Formula; System; Theory; Remark; Bare-substrate work function [eV]
unmodified aluminum (111); ordered monolayer of the phosphonic acid C11H25O3P (R-PO(OH)2 → RPO3H* + ½ H2, R = undecyl), 3.63 molecules per nm², 1 per cell; BEEF-vdW on rev-vdW-DF2 geometries; not checked against measurements; 4.29
bare Ir(111); ordered monolayer of the thiol C6HF5S (R-SH → RS* + ½ H2, R = pentafluorophenyl), 2.62 molecules per nm², 1 per cell; rev-vdW-DF2; not checked against measurements; 5.79
unmodified rhenium (0001); ordered monolayer of the phosphonic acid C12H27O3P (R-PO(OH)2 → RPO3H* + ½ H2, R = dodecyl), 4.36 molecules per nm², 2 per cell; optB88-vdW on rev-vdW-DF2 geometries; "not checked against measurements; noisy by about 0.05 eV"; 5.26
bare RuO2(110); ordered monolayer of the thiol C6H6S (R-SH → RS* + H*, R = phenyl, H* on a surface anion), 3.4 molecules per nm², 2 per cell; BEEF-vdW on rev-vdW-DF2 geometries; "not checked against measurements; r2SCAN+rVV10's magnetism here may be an artefact"; 5.78